Computed values

Calculations on Pt(Ga) in CuAu-I ordered InGaAs2 (In and Ga in alternate (001) planes (the real alloy is mostly random), charge -1) with DFT-r2SCAN (remark: such values missed their lab check; one k-point can split like atoms by about 0.3 eV) yield an arsenic 3d initial-state chemical shift in binding energy, referenced to the perfect lattice and averaged over the 3 atoms in the lower-valued of 2 distinct sets lying 2.4 Å from the centre of the defect of -0.20 eV, an initial-state chemical shift of the arsenic 3d binding energy, referenced to the perfect lattice, for the atom with the higher value of 2 distinct kinds lying 2.4 Å from the centre of the defect of -0.11 eV and an initial-state As 3d core-level binding energy shift relative to the pristine crystal for an atom 4.9 Å from the defect center of -0.23 eV. With DFT-r2SCAN, we obtain for the Te(As)-H(i) associate in gallium arsenide (charge 0) (remark: such values missed their lab check; one k-point can split like atoms by about 0.3 eV) an initial-state As 3d core-level shift (CLS) in binding energy vs. pristine bulk, mean over 3 atoms 2.5 Å from the defect centre of -0.15 eV, an initial-state As 3d core-level shift (CLS) in binding energy vs. pristine bulk, mean over 3 atoms 4.6 Å from the defect centre of -0.08 eV and an initial-state As 3d core-level binding energy shift relative to the pristine crystal for an atom 4.8 Å from the defect center of 0.06 eV. Calculations on Be(Al) in aluminum arsenide (charge -1) with DFT-r2SCAN (remark: such values missed their lab check; one k-point can split like atoms by about 0.3 eV) yield an initial-state As 3d core-level shift (CLS) in binding energy vs. pristine bulk, mean over 4 atoms 2.3 Å from the defect centre of -0.58 eV.